the aqueous equilibrium [WO2(C2H3O2)(OH)2(H2O)]⁻ ⇌ [WO2(C2H3O2)(OH)3]²⁻ + H⁺, ligand, in any protonation state: acetate
functional: ωB97M-V/SMD//B3LYP-D4 with 12 explicit outer waters
remark: this method missed its lab check; the method's mean absolute error on like measurements is 1.6 log units
pKa value at 25 °C: 8.4
standard Gibbs free energy change for the reaction at 25 °C: 48.2 kJ/mol

α-quartz silicon(IV) oxide, Sb incorporated on the Si sublattice, charge +1
functional: r2SCAN
O Bader charge averaged over 4 atoms located 1.9 Å from the center of the defect: -1.36 e
Si Bader charge averaged over 4 atoms located 3.2 Å from the center of the defect: 3.23 e
atoms-in-molecules (AIM) charge of one oxygen atom 3.4 Å from the defect's center: -1.61 e
O Bader charge averaged over 5 atoms located 3.5 Å from the center of the defect: -1.62 e
atoms-in-molecules (AIM) charge of one oxygen atom 4.0 Å from the defect's center: -1.61 e

the reaction Rh(cod)(Cp)* → Rh(cyclo[CCHCHCHCH])(cod)* + H* on Rh(111), cod: 1,5-cyclooctadiene
functional: harmonic transition-state theory on rev-vdW-DF2
remark: this method missed its lab check on barriers
log10 of the forward rate constant in s⁻¹ at 200 °C: 8.7
log10 of the forward rate constant in s⁻¹ at 300 °C: 9.4
log10 of the forward rate constant in s⁻¹ at 400 °C: 10.0
300 °C reverse rate constant per site at unit coverages, log10(k/s⁻¹): -8.1
reactive sticking coefficient at 300 °C (log10): 0.0

H atom transfer from adsorbed CH3CNC(CH2)CH2 to the Al-terminated θ-CuAl2(001) surface, leaving CH2C(CH2)NCCH2*
functional: rev-vdW-DF2
remark: this method missed its lab check; the surface itself rearranges
activation energy from the adsorbed reactant: 0.97 eV

CHNH* dissociation to HCN* and H* on C54-phase TiSi2(131) with mixed Si/Ti termination (indexed with a < b < c)
functional: harmonic transition-state theory on rev-vdW-DF2
remark: this method missed its lab check on barriers; the surface itself rearranges
300 °C reverse rate constant per site at unit coverages, log10(k/s⁻¹): 6.9

amorphous In-Ga-Zn oxide (In:Ga:Zn = 1:1:4), In atom (bonded to 5 O; to 6 O without the defect; 2.42 Å from the defect) at an O vacancy (charge +2; the missing O was bonded to 2 In and 2 Zn; nearest metals Zn at 2.4 Å, In at 2.4 Å, In at 2.4 Å, Zn at 2.9 Å and Zn at 3.4 Å)
functional: LAK on r²SCAN geometries
remark: such values missed their lab check, which had only other elements; a learned potential made the glass
¹¹⁵In quadrupolar coupling constant C_Q: 337 MHz

amorphous In-Zn oxide (In:Zn = 1:3), Zn atom (neighbours O at 1.93, 1.94, 2.00 and 2.04 Å; nearest metal Zn at 2.99 Å; 4.14 Å from the defect) at an O vacancy holding two H (charge +1; as two H on metals; the missing O was bonded to 4 Zn; nearest metals Zn at 1.7 Å, Zn at 2.0 Å, Zn at 2.5 Å, Zn at 3.2 Å and Zn at 3.5 Å)
functional: r2SCAN
remark: a learned potential made the glass; the structure isn't a minimum in HSE06; the isotropic part lacks core polarization; this form is never the stable one in HSE06
a_iso(⁶⁷Zn): -12.3 MHz
smallest-magnitude principal component of the zinc-67 hyperfine interaction: -9.3 MHz
intermediate-magnitude principal value of the ⁶⁷Zn hyperfine tensor: -12.0 MHz
principal value of A(⁶⁷Zn) with the largest magnitude: -15.6 MHz

isolated S atom on suspended monolayer h-BN with one N monovacancy, the relaxed defect's two sides differ, and one is called the upper, where it lands from above
functional: r²SCAN+rVV10
harmonic frequency of the adsorbate's highest mode (frozen substrate): 376 cm⁻¹
harmonic wavenumber ν̃ of the 2nd highest guest mode (rigid membrane): 374 cm⁻¹
3rd highest harmonic vibrational frequency of the guest (sheet fixed): 338 cm⁻¹

Si(111), with one H on each top Si atom, etch step (*Si)GeI3 → *SiI + GeI2(g) (GeI2 leaving), 1.15 nm² cell
functional: r²SCAN+rVV10
remark: this method missed its lab check on barriers
E_a: 0.99 eV

gaseous TiCl(OH)3⁻, doublet, anion of: chlorotrihydroxotitanium
functional: ωB97X-D3(BJ)
Hirshfeld charge on Ti: 0.38 e
Hirshfeld charge on Cl: -0.43 e
lowest Hirshfeld charge on a single hydroxo ligand: -0.35 e
maximum OH ligand charge (Hirshfeld): -0.30 e
integrated spin density on the Ti atom (Hirshfeld partitioning): 0.91
integrated spin density on the Cl atom (Hirshfeld partitioning): 0.04

PF3(ads) → PF2(ads) + F(ads) on hexagonal MoSi2(10-11) (Si termination)
functional: harmonic transition-state theory on r²SCAN+rVV10//rev-vdW-DF2
remark: the same calculation in rev-vdW-DF2 missed its lab check on barriers
log10 of the forward rate constant in s⁻¹ at 200 °C: 7.7
log10 of the forward rate constant in s⁻¹ at 300 °C: 8.5
log10 of the forward rate constant in s⁻¹ at 400 °C: 9.1
reactive sticking coefficient at 300 °C (log10): 0.0

gaseous Ni(CO)2(NCMe), name: (acetonitrile)dicarbonylnickel
functional: ωB97X-D3(BJ)
Hirshfeld charge on Ni: -0.03 e
net charge on each carbonyl ligand from Hirshfeld population analysis: -0.08 e
Hirshfeld charge on the acetonitrile ligand: 0.19 e

bare (110) face of tungsten, MoCl5 adsorbed on a full inhibitor layer of p-toluidine (bound by toluidine → C7H8N* + ½ H2; 2.0 per nm²), 1.48 nm² cell, gas at 10 Pa
functional: transition-state theory on optB88-vdW//r²SCAN+rVV10
remark: not checked against measurements; each molecule is taken to wait as the bound ion; the adsorbed precursor is ionized, so this holds only at about one per cell; with estimated vibrations
log10(equilibrium coverage) of the molecularly adsorbed species at 400 °C, as a fraction of sites and with reactions neglected: 0.0

dipalladium silicide in P-62m, interstitial H (H(i)) diffusion
functional: r²SCAN+rVV10 on rescaled r²SCAN geometries
remark: not checked against measurements
classical (001) in-plane migration barrier (no ZPE): 0.22 eV
migration energy E_m within the (001) plane including r2SCAN ZPE: 0.14 eV

Ru(0001) (clean surface), ordered monolayer of the carboxylic acid C12H24O2 (R-COOH → RCOO* + ½ H2, R = undecyl), 3.97 molecules per nm², 1 per cell
functional: optB88-vdW on rev-vdW-DF2 geometries
remark: not checked against measurements
average reaction energy per adsorbate (uncoated surface and gas as reference, negative = favourable): -2.58 eV

monoclinic Hf0.5Zr0.5O2, space group P21/c, doped with gadolinium (12.5% of cation sites) and containing 3.12% compensating oxygen vacancies, clamped to the polar phase's (001) plane at +2% biaxial strain, in its own lowest orientation, one quasi-random Hf14Zr14Gd4O62 cell
functional: r²SCAN+rVV10
remark: not checked against measurements
mean static relative permittivity at constant strain: 18.4
static permittivity normal to the film at fixed strain, with its long axis in the film's plane and its twofold axis in the film's plane: 20.5
one third of the trace of the optical dielectric tensor: 4.60
lowest principal clamped static permittivity ε^S: 16.0
intermediate principal value of the clamped static dielectric tensor: 18.7
ε_max^S (static, largest principal value): 20.6

adsorbate-free Cu (111) facet, C atom (bonded to 2 H, C and Ga; one of 3 alike) of intact adsorbed GaEt3, coverage 1.14 per nm²
functional: PBEsol ΔSCF on r²SCAN+rVV10 geometries
remark: its lab check passed, but had no case like this
C 1s BE (vs. E_F, one-point calibration to experiment): 283.08 eV

(Ga, Lu)-codoped w-AlN with Ga on 12.5% and Lu on 12.5% of cation sites, stress-free, one quasi-random Al36Ga6Lu6N48 cell
functional: r²SCAN+rVV10
volume/cation: 22.30 Å3
axial ratio: 1.590
mean u parameter: 0.3833

a-InGaZnO4, Zn atom (bonded to 5 O; 3.67 Å from the defect) at an O vacancy (charge 0; the missing O was bonded to 2 In and 2 Ga; nearest metals In at 1.6 Å, Ga at 2.0 Å, Ga at 2.4 Å, In at 2.6 Å and Zn at 2.9 Å)
functional: r2SCAN
remark: such values missed their lab check; a learned potential made the glass
⁶⁷Zn NMR quadrupolar coupling parameter C_Q: 20.4 MHz
asymmetry parameter of the nuclear quadrupole interaction: 0.29

the gas-phase ion-pair formation e⁻ + SiCl3(OtBu) → SiCl2(OtBu)⁺ + Cl⁻ + e⁻
functional: B2GP-PLYP-D3(BJ)//ωB97X-D3(BJ)
remark: not checked against measurements
thermochemical onset at 0 K: 8.11 eV

the gas-phase ligand exchange Cu(dmap)2 + AlH3 → CuH(dmap) + AlH2(dmap), dmap: 1-dimethylamino-2-propoxide
functional: ωB97X-D3(BJ)
reaction entropy change ΔS at 298 K and a pressure of 1 bar: 40.5 J/(mol K)
ZPE correction to ΔH_rxn: 8.7 kJ/mol

amorphous In-Ga-Zn oxide (In:Ga:Zn = 1:2:1), O atom (bonded to 1 In, 1 Ga and 1 Zn; 3.94 Å from the defect) at an O vacancy holding two H (charge +2; as one H on metal and a hydroxyl; the missing O was bonded to 2 In, 1 Ga and 1 Zn; nearest metals Zn at 2.0 Å, Ga at 2.1 Å, In at 2.5 Å, In at 2.9 Å and Ga at 3.2 Å)
functional: r2SCAN
remark: such values missed their lab check; a learned potential made the glass
¹⁷O quadrupolar coupling constant C_Q: 4.67 MHz
asymmetry parameter of the nuclear quadrupole interaction: 0.65

BuSH adsorbed on bare NiAl(110), coverage 1.08 per nm², intact
functional: r²SCAN+rVV10
net Bader charge of the adsorbate: 0.02 e
ΔWF on adsorption: -1.03 eV

monoclinic Nb6C5
functional: r²SCAN+rVV10//rev-vdW-DF2
remark: not checked against measurements
E_f: -0.7 eV atom⁻¹